Simulation summary

[scalar-relativistic Hartree-Fock] isolated neutral Mn–Lu atom pair, lowest state found, head-on (180° c.m. scattering), c.m. energies (remark: not checked against measurements): apsis of the collision at 3 eV = 2.095 Å, apsis of the collision at 10 eV = 1.681 Å, apsis of the collision at 30 eV = 1.353 Å, apsis of the collision at 100 eV = 1.055 Å, apsis of the collision at 300 eV = 0.835 Å, apsis of the collision at 1000 eV = 0.625 Å
[scalar-relativistic LDA] isolated neutral Ca–Cd atom pair, lowest state found, head-on (180° c.m. scattering), c.m. energies (remark: not checked against measurements): apsis of the collision at 1 eV = 2.447 Å, apsis of the collision at 3 eV = 2.111 Å, apsis of the collision at 10 eV = 1.716 Å, apsis of the collision at 30 eV = 1.393 Å, apsis of the collision at 100 eV = 1.077 Å, apsis of the collision at 300 eV = 0.823 Å
[scalar-relativistic PBE0] isolated neutral Sc–Ni atom pair, lowest state found, head-on (180° c.m. scattering), c.m. energies (remark: not checked against measurements): apsis of the collision at 1 eV = 1.550 Å, apsis of the collision at 3 eV = 1.463 Å, apsis of the collision at 10 eV = 1.310 Å, apsis of the collision at 30 eV = 1.128 Å, apsis of the collision at 100 eV = 0.900 Å, apsis of the collision at 300 eV = 0.697 Å
[scalar-relativistic PBE0] isolated neutral P–S atom pair, lowest state found, head-on (180° c.m. scattering), c.m. energies (remark: not checked against measurements): apsis of the collision at 1 eV = 1.490 Å, apsis of the collision at 3 eV = 1.443 Å, apsis of the collision at 10 eV = 1.332 Å, apsis of the collision at 30 eV = 1.164 Å, apsis of the collision at 100 eV = 0.901 Å, apsis of the collision at 300 eV = 0.638 Å
[scalar-relativistic CCSD(T)] isolated neutral P–Tl atom pair, lowest state found, head-on (180° c.m. scattering), c.m. energies (remark: not checked against measurements): apsis of the collision at 300 eV = 0.841 Å, apsis of the collision at 1000 eV = 0.599 Å
[scalar-relativistic ωB97M-V] isolated neutral Tc–Lu atom pair, lowest state found, head-on (180° c.m. scattering), c.m. energies (remark: not checked against measurements): apsis of the collision at 1 eV = 1.813 Å, apsis of the collision at 3 eV = 1.724 Å, apsis of the collision at 10 eV = 1.558 Å, apsis of the collision at 30 eV = 1.371 Å, apsis of the collision at 100 eV = 1.140 Å, apsis of the collision at 300 eV = 0.927 Å
[scalar-relativistic PBE0] isolated neutral Ar–Ba atom pair, lowest state found, head-on (180° c.m. scattering), c.m. energies (remark: not checked against measurements): apsis of the collision at 1 eV = 2.565 Å, apsis of the collision at 3 eV = 2.235 Å, apsis of the collision at 10 eV = 1.874 Å, apsis of the collision at 30 eV = 1.538 Å, apsis of the collision at 100 eV = 1.177 Å, apsis of the collision at 300 eV = 0.871 Å
[scalar-relativistic r2SCAN] isolated neutral Al–Ir atom pair, lowest state found, head-on (180° c.m. scattering), c.m. energies (remark: not checked against measurements; lacks spin-orbit coupling, which matters here): apsis of the collision at 1 eV = 1.689 Å, apsis of the collision at 3 eV = 1.626 Å, apsis of the collision at 10 eV = 1.479 Å, apsis of the collision at 30 eV = 1.274 Å, apsis of the collision at 100 eV = 1.024 Å
[scalar-relativistic CCSD(T)] isolated neutral Al–Ta atom pair, lowest state found, head-on (180° c.m. scattering), c.m. energies (remark: not checked against measurements; lacks spin-orbit coupling, which matters here): apsis of the collision at 10 eV = 1.575 Å, apsis of the collision at 30 eV = 1.313 Å, apsis of the collision at 100 eV = 1.032 Å
[scalar-relativistic Hartree-Fock] an isolated pair of neutral Cu and Re atoms, lowest electronic state found, head-on collision, by centre-of-mass energy (remark: not checked against measurements): apsis of the collision at 300 eV = 0.864 Å, apsis of the collision at 1000 eV = 0.652 Å, apsis of the collision at 3000 eV = 0.4779 Å
[scalar-relativistic ωB97M-V] isolated neutral Li–Pb atom pair, lowest state found, head-on (180° c.m. scattering), c.m. energies (remark: not checked against measurements; lacks spin-orbit coupling, which matters here): apsis of the collision at 1 eV = 1.832 Å, apsis of the collision at 3 eV = 1.666 Å, apsis of the collision at 10 eV = 1.368 Å, apsis of the collision at 30 eV = 1.082 Å, apsis of the collision at 100 eV = 0.800 Å
[scalar-relativistic MP2] an isolated pair of neutral Mg and Ta atoms, lowest electronic state found, head-on collision, by centre-of-mass energy (remark: not checked against measurements; lacks spin-orbit coupling, which matters here): apsis of the collision at 3 eV = 1.989 Å, apsis of the collision at 10 eV = 1.637 Å, apsis of the collision at 30 eV = 1.314 Å, apsis of the collision at 100 eV = 1.016 Å
[scalar-relativistic Hartree-Fock] isolated neutral Cl–Pb atom pair, lowest state found, head-on (180° c.m. scattering), c.m. energies (remark: not checked against measurements; lacks spin-orbit coupling, which matters here): apsis of the collision at 1 eV = 1.941 Å, apsis of the collision at 3 eV = 1.852 Å, apsis of the collision at 10 eV = 1.671 Å, apsis of the collision at 30 eV = 1.437 Å, apsis of the collision at 100 eV = 1.133 Å
[scalar-relativistic r2SCAN] isolated neutral Ga–Bi atom pair, lowest state found, head-on (180° c.m. scattering), c.m. energies (remark: not checked against measurements; lacks spin-orbit coupling, which matters here): apsis of the collision at 1 eV = 2.015 Å, apsis of the collision at 3 eV = 1.885 Å, apsis of the collision at 10 eV = 1.667 Å, apsis of the collision at 30 eV = 1.432 Å, apsis of the collision at 100 eV = 1.163 Å
[scalar-relativistic ωB97M-V] isolated neutral S–Pb atom pair, lowest state found, head-on (180° c.m. scattering), c.m. energies (remark: not checked against measurements; lacks spin-orbit coupling, which matters here): apsis of the collision at 1 eV = 1.769 Å, apsis of the collision at 3 eV = 1.712 Å, apsis of the collision at 10 eV = 1.580 Å, apsis of the collision at 30 eV = 1.379 Å, apsis of the collision at 100 eV = 1.101 Å
[scalar-relativistic ωB97M-V] isolated neutral Fe–Zr atom pair, lowest state found, head-on (180° c.m. scattering), c.m. energies (remark: not checked against measurements): apsis of the collision at 1000 eV = 0.590 Å, apsis of the collision at 3000 eV = 0.410 Å